DFT results

formula	symmetry	case	functional	remark	result	experiment
RbLiTa2O6	Fm-3m	on the lattice of CsLiTa2O6	DFT-PBEsol	-	m<sub>e</sub>* 0.40 m_0	-
cadmium diarsenide	I4<sub>1</sub>22, tetragonal	+3% biaxial strain in the (001) plane	CHGNet 0.3.0 (machine-learned potential)	-	strain energy per atom 2.810 meV per atom; average in-plane normal stress (+ tensile, − compressive) 0.579 GPa	-
Mn<sub>3</sub>K<sub>2</sub>Ge<sub>5</sub>O<sub>14</sub>	P-1, triclinic	-	DFT-r2SCAN	-	magnetic moment 0.21 Bohr magnetons per atom	-
Fe<sub>3</sub>PtPd<sub>4</sub> intermetallic	P4/mmm, tetragonal	-	EAM (force field)	-	minimum optical phonon frequency ω<sub>min</sub> at the Γ point (imaginary modes negative) 84.01 cm⁻¹	-
barium zirconium titanium oxide (Ba<sub>2</sub>ZrTiO<sub>6</sub>)	P4/mmm, tetragonal	+0.8% uniaxial strain along [001]	DFT-HSE06	-	calculated minimum direct energy gap 3.717 eV	-
LuSi2NbO8	I-4m2	-	RPBE	doubtful: it includes the strain energy of another functional's geometry	formation enthalpy -2.60 eV atom⁻¹	-
V<sub>3</sub>C<sub>2</sub>F	P-4m2, tetragonal	-	PET-OMat-S (machine-learned potential)	-	elastic stiffness constant C<sub>44</sub> 70.74 GPa	-
rock-salt zirconium nitride	-	-	DFT-PBEsol	-	elastic stiffness constant C<sub>44</sub> 120.4 GPa; Poisson's ratio ν<sub>H</sub> in the Hill approximation 0.255; longitudinal sound velocity v<sub>l</sub> (polycrystalline) 8.061 km/s; polycrystalline shear wave velocity 4.620 km/s; θ<sub>D</sub> from the mean sound velocity 671.0 K	C44 = 138 GPa (rock salt), Poisson's ratio = 0.25, Debye temperature = 515 K (calorimetric)
PbIn	R-3m	-	DFT-PBE	-	volume per atom 29.9 Å³/atom	-
hafnia	P4<sub>2</sub>/nmc, tetragonal	-	DFT-PBE	-	minimum optical phonon frequency ω<sub>min</sub> at the Γ point (imaginary modes negative) 41.66 cm⁻¹; average electronic part of the relative permittivity 5.024	HfO2 (phase not stated): electronic permittivity = 4 (from refractive index squared)
hafnium zirconium tantalum sulfide (HfZr<sub>2</sub>TaS<sub>8</sub>)	P2/m, monoclinic	-	optB88-vdW	-	density of states within about 0.4 eV of the Fermi energy 0.257 states/eV per atom	-
As2FeAlO6	C2/m	-	DFT-PBEsol	-	volume per atom 10.7 Å³/atom	-
magnesium zinc oxide (MgZnO<sub>2</sub>)	R-3m, rhombohedral	+1% uniaxial strain along [11-20]	DFT-PBEsol	without LO-TO splitting	ω<sub>max</sub>(Γ) 610 cm⁻¹	-
PbZnTe2	R-3m	at 4 GPa	SCAN	-	density of states within about 0.2 eV of the Fermi energy 0.189 states/eV per atom; ⟨v<sub>F</sub>⟩ 6.543 10⁵ m/s	-
BiSb<sub>3</sub>S<sub>6</sub>	R3m, rhombohedral	-	r2SCAN+D3(BJ)	-	calculated minimum direct energy gap 0.449 eV	-
barium lithium selenide (BaLi<sub>2</sub>Se<sub>2</sub>)	I4/mmm, tetragonal	-	PET-OMat-S (machine-learned potential)	-	B<sub>0</sub> 37 GPa	-